Simulation summary

With r2SCAN+rVV10, we obtain for the reaction Ru(acac)3 → C15H20O6Ru* + H* (by C-H scission; Ru(acac)3 = tris(acetylacetonato)ruthenium) at a full inhibitor layer of acetic acid (bound by AcOH → C2H3O2* + ½ H2; 7.6 per nm²) on clean (0001) surface of ruthenium (1.57 nm² cell) (remark: the inhibitors move aside, over an unknown barrier) a reacting C-H distance at the transition state of 1.69 Å, a reacting H-Ru distance at the transition state of 1.98 Å and a reacting C-Ru distance at the transition state of 3.60 Å. With transition-state theory on r2SCAN+rVV10, we obtain for the reaction [C2H3O2]* + MoO2Cl2 → Cl* + [C2H3O2]MoO2Cl* at a full inhibitor layer of acetic acid (bound by AcOH + OH* → C2H3O2* + H2O; 4.1 per nm²) on amorphous MoO3 slab with a surface OH density of 4.1 per nm², modeling the native oxide on molybdenum (1.46 nm² cell, gas at 10 Pa) (remark: not checked against measurements; a structure isn't fully relaxed; from a constrained structure, not a true saddle; one patch of a glass that a learned potential made; the product can fall back, so it assumes a further step that takes 1 s; the reference layer relaxed to a lower form; with estimated vibrations) a log10 of the net rate per site in s⁻¹, ignoring competing reactions (250 °C) of -5.7, a log10 of the net rate per site in s⁻¹, ignoring competing reactions (400 °C) of -7.6 and a log10 of the net rate per site in s⁻¹, ignoring competing reactions (550 °C) of -8.8. With transition-state theory on r2SCAN+rVV10, we obtain for the reaction Mo(cht)(CO)2* + H2 → MoH(CO)2(cht·H)* on amorphous HfO2 with an OH density of 6.7 nm⁻², functionalized through Mo(cht)(CO)3 → Mo(cht)(CO)2* + CO, cht = cycloheptatriene (1.19 nm² cell, gas at 10 Pa) (remark: not checked against measurements; a barrierless path may exist; a lower path may exist; one patch of a glass that a learned potential made; the precursor's own reaction is doubtful; the reference surface relaxed to a lower form; the saddle may be that of another motion; the surface rearranged as it relaxed) a log10 of the prefactor of the reaction from the adsorbed state in s⁻¹ (250 °C) of 12.9 and a log10 of the rate constant of the reaction from the adsorbed state in s⁻¹ (250 °C) of -3.5. Calculations on Co(CO)3(NO) adsorbed on a full inhibitor layer of butanethiol (bound by BuSH → C4H9S* + ½ H2; 6.1 per nm²) on bare Cu(111) (1.48 nm² cell) with rev-vdW-DF2//r2SCAN+rVV10 (remark: not checked against measurements) yield a molecular adsorption energy (negative if bound) of -0.29 eV.